With HSE12, we obtain for tetragonal Cr₃NiN (space group P4̄m2) (in the unit cell of Cr₃PtN) a calculated E_gap of 0.00 eV.
Calculations on trigonal Rb₂NaCoH₆ (space group P3̄m1) (+1.2% shear deformation between [0001] and [11̄00]) with PET-MAD-S 1.6 (machine-learned potential) yield an elastic strain energy of 0.021 meV per atom and a tangential stress of 0.044 GPa.
Calculations on monoclinic YIn₂BiTe₄ (space group P2/m) with DFT (r2SCAN) yield a formation energy from the elements of -0.72 eV/atom.
Calculations on rhombohedral Cu₃TeO₃F₃ (space group R3) with DFT (r2SCAN) yield a formation energy from the elements of -1.18 eV/atom.
Calculations on orthorhombic Sc₂VAsO₈ (space group Amm2) (+2.25% (001) biaxial strain) with hybrid DFT (HSE06) yield a first-shell O bond distance (max.) of 1.770 Å and a strain along the (001) plane normal of -2.214 %.
With DFT (PBEsol), we obtain for triclinic MnPd₄Au (space group P1̄) a volume of 14.8 Å³/atom.
Calculations on MnPd2In (space group I4/mmm) with DFT-LDA yield an orbital magnetic moment μL of the most magnetic species of 0.030 Bohr magnetons.
With hybrid DFT (HSE06), we obtain for FeCo2PtN (space group P4/mmm) (+1% biaxial strain in the (001) plane) a net magnetic moment μ of 1.41 Bohr magnetons per atom.
With revTPSS, we obtain for tetragonal Hf₂CrAg (space group P4/mmm) a volume of 17.5 Å³/atom.
With hybrid DFT (HSE06), we obtain for In3LaAs2 (space group P-3m1) (on the lattice of Li3LaAs2) a calculated E_gap of 0.00 eV.
Calculations on rhombohedral Ta₆Pd₇ (space group R3̄m) with DFT (PBEsol) yield a softest optical mode frequency at q = 0 (negative if unstable) of 45.88 1/cm.
Calculations on trigonal VTi₂S₂Se₄ (space group P3m1) (in the unit cell of TaTi₂S₂Se₄) with DFT-LDA yield a near-Fermi-level density of states (DOS, window half-width ≈ 0.2 eV) of 0.474 states/eV per atom, a spin polarization near the Fermi level of -33.67 % and a highest spin moment of any atom of 0.710 Bohr magnetons.
With DFT (PBEsol), we obtain for rhombohedral Ba₂BiSbO₆ (+0.5% (0001) biaxial strain) a lowest photon energy hν with α ≥ 10 μm⁻¹ of 2.724 eV, a spectral reflectance at 589 nm of 20.16 %, an optical constant n at 589 nm of 2.630, a k (589 nm) of 0.000, an optical constant n at 193 nm of 2.171 and a k (193 nm) of 1.104.
Calculations on trigonal Al₃As₂Sb (space group P3̄m1) with DFT (PBEsol) yield a volume of 19.8 Å³/atom.
With HSE06+D3, we obtain for monoclinic C₆H₈As₂O₄S (space group P2₁/m) (remark: doubtful: two programs disagree under rVV10) a calculated E_gap of 1.76 eV.
With rev-vdW-DF2, we obtain for tetragonal CoNi₅Si₃ (space group I4̄m2) a near-Fermi-level density of states (DOS, window half-width ≈ 0.2 eV) of 0.441 states/eV per atom.
With evGW@r²SCAN, we obtain for rhombohedral C₃H₁₂AlN (space group R3m) (P = 3 GPa) a calculated E_gap of 9.31 eV.
Calculations on cubic CdY (space group Pm3̄m) with PET-MAD-S 1.6 (machine-learned potential) yield a GH of 31.34 GPa, a modulus of elasticity (Hill average) of 81.02 GPa, an elastic tensor component C11 of 89.81 GPa, an elastic tensor component C12 of 52.77 GPa, an elastic tensor component C44 of 44.57 GPa and a Poisson's ratio (Hill) of 0.293.
Calculations on orthorhombic Cu₂GeSSe₂ (space group Cmc2₁) (+2.25% shear deformation between [100] and [010]) with hybrid DFT (HSE06) yield a mean NN distance of 2.313 Å, a distance from copper to the closest atom in its first coordination shell of 2.305 Å and a first-shell Cu bond distance (max.) of 2.471 Å.
Calculations on hexagonal MnNbGaC (space group P6̄m2) with HSEsol yield a near-Fermi-level density of states (DOS, window half-width ≈ 0.2 eV) of 0.182 states/eV per atom, a spin polarization near the Fermi level of -20.42 % and a highest spin moment of any atom of 3.404 Bohr magnetons.
With hybrid DFT (HSE06), we obtain for Ge7Se6Te (space group C2/m) a calculated E_gap of 0.26 eV.
With PBEsol+SOC, we obtain for trigonal Li₃YBi₂ (space group P3̄m1) a near-Fermi-level density of states (DOS, window half-width ≈ 0.2 eV) of 0.139 states/eV per atom.
Experimentally, Fe3O4 (Fd-3m) at ambient pressure has an ordered moment of 3.7 μB (powder, for Fe, 298 K, B (octahedral) site, room temperature uncertain). With vdW-DF, we obtain for h-Fe₃O₄ (space group Cmcm) (P = 15 GPa) (remark: not the ground state) a near-Fermi-level density of states (DOS, window half-width ≈ 0.4 eV) of 1.042 states/eV per atom, a spin polarization near the Fermi level of -37.28 % and a highest spin moment of any atom of 3.722 Bohr magnetons.
Calculations on tetragonal Ag₂Al₃ (space group I4/mmm) (in the unit cell of Ru₂Al₃) with DFT (r2SCAN) yield a mean NN distance of 2.597 Å and an avg. NN distance at the Ag site (14 neighbors) of 2.778 Å.
With PET-OMat-S (machine-learned potential), we obtain for monoclinic AuAgSi₄P₄ (space group P2/c) a GH of 19.77 GPa, a modulus of elasticity (Hill average) of 52.67 GPa, a Poisson's ratio (Hill) of 0.332, a longitudinal sound speed in the polycrystalline material of 4.310 km s⁻¹, an isotropic aggregate VS of 2.161 km s⁻¹ and a θD^el of 260.6 K.
With hybrid DFT (HSE06), we obtain for rhombohedral Ta₄B₃P (space group R3̄m) a near-Fermi-level density of states (DOS, window half-width ≈ 0.2 eV) of 0.171 states/eV per atom.
Calculations on hexagonal Y₂SnC (space group P6₃/mmc) (-2.4% axial strain in the [112̄0] direction) with hybrid DFT (HSE06) yield a calculated E_gap of 0.00 eV.
Calculations on CuAl3As2Se2 (space group P-4m2) with DFT (PBEsol) yield a formation energy from the elements of -0.51 eV/atom.
With DFT-LDA, we obtain for rhombohedral Al₂B₃N₃Sb₂ (space group R3m) (remark: doubtful: it includes the strain energy of another functional's geometry) a formation energy from the elements of -0.28 eV/atom.
With DFT (PBEsol), we obtain for hexagonal LaV₂ (space group P6/mmm) (remark: not the ground state; doubtful) a volume of 19.8 Å³/atom.
Calculations on Na4SO5 (space group I4) with DFT (PBEsol) yield a volume of 11.8 Å³/atom.
With SevenNet-l3i5 (machine-learned potential), we obtain for tetragonal Na₂InBO₄ (space group I4̄) a softest optical mode frequency at q = 0 (negative if unstable) of 119.8 1/cm.